Calculated properties

At the optB86b-vdW on r2SCAN geometries level, vacancy-assisted Zn migration in tantalum mononitride in P-62m (on the Ta sublattice, in a pair with one Ta vacancy) (remark: not checked against measurements; activation energies built on it missed their lab check) shows a migration energy in the (001) plane of 3.87 eV, an upper bound on the 3D migration barrier of 4.76 eV and an energy of the highest solute–vacancy exchange transition state above the lowest-energy solute–vacancy pair of 3.87 eV.
According to r2SCAN, diffusion of the pair of substitutional Al and a vacancy on Si sites along the (103)[010] symmetric tilt grain boundary in C11b WSi2 (remark: not checked against measurements) has a migration barrier along [010] of 1.72 eV, a migration barrier along [-301] of 2.57 eV, a migration barrier along the easiest direction, referenced to bulk of 1.06 eV and a migration barrier in the easiest direction minus the bulk's, plus the segregation energy of -0.45 eV.
At the RPBE on r2SCAN geometries level, Mn migration by the interstitial mechanism in IrO2 in P42/mnm (remark: not checked against measurements) shows a migration energy along [001] of 0.25 eV, a migration barrier in all three dimensions of 1.68 eV and a highest saddle-point energy along the Mn diffusion path relative to bulk Mn of 1.72 eV.
At the r2SCAN level, vacancy-assisted diffusion of substitutional S on O sites in theta-aluminium oxide (path: the lowest for long-range travel along one line, charge 0) (remark: not checked against measurements) shows a migration barrier of 4.04 eV, a migration volume (positive if pressure raises the barrier) of 5.7 Å3, a strain derivative of the migration barrier for biaxial strain in the (001) plane (tensile positive) of -193 meV/% and a change in migration barrier per unit tensile strain, uniaxial stress along [100] of -31 meV/%.
According to PBEsol, the silicon adatom on the silicon-terminated (101) face of MoSi2 (C11b) (most stable termination, unreconstructed) (remark: the same calculation in r2SCAN missed its lab check on pure metals' adatoms; this ideal face wouldn't be stable in equilibrium) has a migration barrier along [010] of 0.42 eV and an activation energy for migration across [010] of 0.62 eV.
At the RPBE on r2SCAN geometries level, Ti_{i} migration in dinickel silicide in Pnma (cell setting with b < a < c) (remark: not checked against measurements; the whole cell distorts, so it may depend on the cell's size) shows a migration energy along [010] of 1.35 eV, a migration barrier in all three dimensions of 1.81 eV and a highest saddle-point energy along the Ti diffusion path relative to bulk Ti of 3.83 eV.
At the RPBE level, diffusion of the pair of substitutional Sn and a vacancy on Si sites along the (011) twin boundary in C54 TiSi2 (a shortest, c longest) (remark: not checked against measurements) shows a migration barrier along [100] of 1.68 eV, a migration barrier along [01-1] of 1.65 eV, a migration barrier along the easiest direction, referenced to bulk of 0.82 eV and a migration barrier in the easiest direction minus the bulk's, plus the segregation energy of -0.21 eV.
At the PBEsol on r2SCAN geometries level, vacancy-assisted Ga migration in tantalum diboride in P6/mmm (on the Ta sublattice, in a pair with one Ta vacancy) (remark: not checked against measurements; activation energies built on it missed their lab check) shows a migration energy in the (001) plane of 4.77 eV, an upper bound on the 3D migration barrier of 7.49 eV and an energy of the highest solute–vacancy exchange transition state above the lowest-energy solute–vacancy pair of 4.77 eV.
At the r2SCAN level, vacancy-assisted Ag migration in nickel disilicide in Fm-3m (from substitutional Ag on the Ni sublattice plus an Ni vacancy, the most stable pair having Ag on an Si site) (remark: not checked against measurements; an upper bound; activation energies built on it missed their lab check) shows a migration barrier in all three dimensions of 3.70 eV and an energy of the highest solute–vacancy exchange transition state above the lowest-energy solute–vacancy pair of 3.48 eV.
At the optB86b-vdW on r2SCAN geometries level, vacancy-assisted La migration in tantalum metal in Im-3m (on the Ta sublattice, in a pair with one Ta vacancy) (remark: not checked against measurements) shows a migration barrier in all three dimensions of 1.48 eV, an energy of the highest solute–vacancy exchange transition state above the lowest-energy solute–vacancy pair of 1.48 eV and a solute–vacancy binding energy (positive = attractive) of 1.39 eV.
At the RPBE level, diffusion of the pair of substitutional Ta and a vacancy on Ni sites in bulk CsCl-type NiAl (remark: not checked against measurements) shows a migration energy of 2.37 eV.
According to r2SCAN, Ge migration by the interstitial mechanism in Nb2N in P-31m (remark: not checked against measurements; a lower, disordered structure isn't counted) has a migration energy in the (001) plane of 2.06 eV, a migration barrier in all three dimensions of 3.13 eV, a highest saddle-point energy along the Ge diffusion path relative to bulk Ge of 6.12 eV, an energy of the true interstitial relative to the lowest-energy configuration, in which it occupies a host site of 0.66 eV and a diffusion barrier between interstitial sites, excluding paths that rest on a host atom's site of 1.40 eV.
At the RPBE level, diffusion of the pair of substitutional Si and a vacancy on Al sites along the coincidence interface of Al-terminated θ-CuAl2(001) with O-terminated α-quartz SiO2(0001) (commensurate 3:5 interface supercell, rotated 15°, SiO2 strained 3.5%/-0.4%) (remark: the same calculation in r2SCAN missed its lab check; an idealized interface; a path might leave an antisite behind; may depend on the cell's width) shows a migration barrier along [010] of 1.72 eV, a migration barrier along [-100] of 1.72 eV, a migration barrier along the easiest direction, referenced to bulk of 1.02 eV and a migration barrier in the easiest direction minus the bulk's, plus the segregation energy of -0.74 eV.
At the PBEsol on r2SCAN geometries level, vacancy-assisted Bi migration in niobium diboride in P6/mmm (on the Nb sublattice, in a pair with one Nb vacancy) (remark: not checked against measurements; activation energies built on it missed their lab check) shows a migration energy in the (001) plane of 6.05 eV, an upper bound on the 3D migration barrier of 8.03 eV and an energy of the highest solute–vacancy exchange transition state above the lowest-energy solute–vacancy pair of 2.15 eV.
At the optB86b-vdW on r2SCAN geometries level, Ti migration by the vacancy mechanism in ScAl in Pm-3m (on Sc's site, paired with a vacancy of Sc) (remark: not checked against measurements; the whole cell distorts, so it may depend on the cell's size; activation energies built on it missed their lab check) shows a migration barrier in all three dimensions of 1.68 eV and an energy of the highest solute–vacancy exchange transition state above the lowest-energy solute–vacancy pair of 1.68 eV.
According to PBEsol on r2SCAN geometries, Ca migration by the vacancy mechanism in WC in P-6m2 (on W's site, paired with a vacancy of W) (remark: not checked against measurements; activation energies built on it missed their lab check) has a migration energy in the (001) plane of 4.55 eV, an upper bound on the 3D migration barrier of 4.61 eV and an energy of the highest solute–vacancy exchange transition state above the lowest-energy solute–vacancy pair of 1.06 eV.
According to PBEsol, Zr_{i} migration in cubic scandium(III) oxide in Ia-3 (path: the lowest for long-range travel, charge +4) (remark: not checked against measurements) has a migration barrier of 2.53 eV, a migration volume (positive if pressure raises the barrier) of 8.1 Å3, a dE_m/dε for in-plane biaxial strain, (001) plane (ε > 0 in tension, min. over orientations) of -183 meV/%, a dE_m/dε for in-plane biaxial strain, (001) plane (ε > 0 in tension, max. over orientations) of -49 meV/%, a min. dE_m/dε over orientations (uniaxial stress ∥ [110], tensile ε > 0) of -84 meV/% and a max. dE_m/dε over orientations (uniaxial stress ∥ [110], tensile ε > 0) of 3 meV/%.
According to RPBE on r2SCAN geometries, vacancy-assisted Cr migration in Ru2Al3 in I4/mmm (on the Al sublattice, in a pair with one Al vacancy) (remark: not checked against measurements; an upper bound; activation energies built on it missed their lab check) has a migration energy in the (001) plane of 0.77 eV, an upper bound on the 3D migration barrier of 3.41 eV and an energy of the highest solute–vacancy exchange transition state above the lowest-energy solute–vacancy pair of 0.70 eV.
At the PBEsol on r2SCAN geometries level, Cd_{i} migration in molybdenum mononitride in Pnma (b < c < a) (remark: not checked against measurements; the perfect host can distort, which makes this less sure) shows a migration energy along [010] of 2.59 eV, a migration energy in the (001) plane of 2.94 eV, a migration barrier in all three dimensions of 2.94 eV, a highest saddle-point energy along the Cd diffusion path relative to bulk Cd of 13.84 eV, an energy of the true interstitial relative to the lowest-energy configuration, in which it occupies a host site of 1.85 eV and a diffusion barrier between interstitial sites, excluding paths that rest on a host atom's site of 1.25 eV.
According to RPBE on r2SCAN geometries, Fe migration by the interstitial mechanism in Mo2C in Pbcn (axes a < c < b) (remark: not checked against measurements) has a migration energy in the (010) plane of 0.76 eV, a migration barrier in all three dimensions of 1.01 eV and a highest saddle-point energy along the Fe diffusion path relative to bulk Fe of 4.50 eV.
According to RPBE, diffusion of the pair of substitutional W and a vacancy on Ni sites along the (011) twin boundary in MnP-type NiSi (remark: not checked against measurements) has a migration barrier along [100] of 2.21 eV, a migration barrier along [01-1] of 2.21 eV, a migration barrier along the easiest direction, referenced to bulk of 0.24 eV and a migration barrier in the easiest direction minus the bulk's, plus the segregation energy of -0.19 eV.
According to r2SCAN, vacancy-assisted Cr migration in ditantalum nitride in P-31m (on the Ta sublattice, in a pair with one Ta vacancy) (remark: not checked against measurements; activation energies built on it missed their lab check) has a migration energy in the (001) plane of 3.24 eV, an upper bound on the 3D migration barrier of 3.88 eV and an energy of the highest solute–vacancy exchange transition state above the lowest-energy solute–vacancy pair of 2.63 eV.
According to optB86b-vdW on r2SCAN geometries, vacancy-assisted Os migration in zirconium diboride in P6/mmm (on the Zr sublattice, in a pair with one Zr vacancy) (remark: not checked against measurements; activation energies built on it missed their lab check) has a migration energy in the (001) plane of 5.24 eV, an upper bound on the 3D migration barrier of 7.74 eV and an energy of the highest solute–vacancy exchange transition state above the lowest-energy solute–vacancy pair of 4.55 eV.
At the r2SCAN level, vacancy-assisted K migration in Ti2AlC in P63/mmc (on the Al sublattice, in a pair with one Al vacancy) (remark: not checked against measurements; a structure wasn't relaxed in its final electronic state; activation energies built on it missed their lab check) shows a migration energy in the (001) plane of 0.85 eV and an energy of the highest solute–vacancy exchange transition state above the lowest-energy solute–vacancy pair of 0.12 eV.
At the RPBE on r2SCAN geometries level, vacancy-assisted Li migration in niobium mononitride in P-6m2 (on the Nb sublattice, in a pair with one Nb vacancy) (remark: not checked against measurements; activation energies built on it missed their lab check) shows a migration energy in the (001) plane of 1.98 eV, an upper bound on the 3D migration barrier of 3.67 eV and an energy of the highest solute–vacancy exchange transition state above the lowest-energy solute–vacancy pair of 0.40 eV.
According to PBEsol on r2SCAN geometries, V migration by the interstitial mechanism in Ta4N5 in I4/m (remark: not checked against measurements) has a migration energy along [001] of 5.18 eV, an upper bound on the 3D migration barrier of 5.63 eV and a highest saddle-point energy along the V diffusion path relative to bulk V of 5.21 eV.
At the r2SCAN level, Re migration by the vacancy mechanism in W in Pm-3n (on W's site, paired with a vacancy of W) (remark: not checked against measurements) shows a migration energy along [100] of 3.25 eV, an upper bound on the 3D migration barrier of 3.47 eV, an energy of the highest solute–vacancy exchange transition state above the lowest-energy solute–vacancy pair of 3.25 eV and a solute–vacancy binding energy (positive = attractive) of 0.10 eV.
At the r2SCAN level, diffusion of the pair of substitutional S and a vacancy on Si sites along the coincidence interface of tetragonal MoSi2(110) with Ti-terminated TiN(111) (commensurate 4:9 interface supercell, rotated 0.1°, TiN strained 0.9%/0.6%) (remark: this method missed its lab check; an idealized interface) shows a migration barrier along [-111] of 3.09 eV, a migration energy barrier for the in-plane direction perpendicular to [-111] of 3.09 eV, a migration barrier along the easiest direction, referenced to bulk of 1.94 eV and a migration barrier in the easiest direction minus the bulk's, plus the segregation energy of 0.00 eV.
At the RPBE on r2SCAN geometries level, vacancy-assisted Sc migration in elemental silver in Fm-3m (on the Ag sublattice, in a pair with one Ag vacancy) (remark: not checked against measurements) shows a migration barrier in all three dimensions of 0.59 eV, an energy of the highest solute–vacancy exchange transition state above the lowest-energy solute–vacancy pair of 0.59 eV and a solute–vacancy binding energy (positive = attractive) of 0.03 eV.
At the RPBE on r2SCAN geometries level, Sb_{i} migration in titanium mononitride in Fm-3m (remark: not checked against measurements) shows a migration barrier in all three dimensions of 2.42 eV, a highest saddle-point energy along the Sb diffusion path relative to bulk Sb of 16.00 eV, an energy of the true interstitial relative to the lowest-energy configuration, in which it occupies a host site of 1.71 eV and a diffusion barrier between interstitial sites, excluding paths that rest on a host atom's site of 0.99 eV.
At the optB86b-vdW on r2SCAN geometries level, vacancy-assisted Na migration in niobium trialuminide in I4/mmm (on the Al sublattice, in a pair with one Al vacancy) (remark: not checked against measurements; an upper bound; activation energies built on it missed their lab check) shows a migration energy in the (001) plane of 1.17 eV, an upper bound on the 3D migration barrier of 1.63 eV and an energy of the highest solute–vacancy exchange transition state above the lowest-energy solute–vacancy pair of 0.61 eV.
According to optB86b-vdW on r2SCAN geometries, vacancy-assisted Re migration in rhodium aluminide in Pm-3m (on the Al sublattice, in a pair with one Al vacancy) (remark: not checked against measurements; activation energies built on it missed their lab check) has a migration barrier in all three dimensions of 3.22 eV and an energy of the highest solute–vacancy exchange transition state above the lowest-energy solute–vacancy pair of 3.22 eV.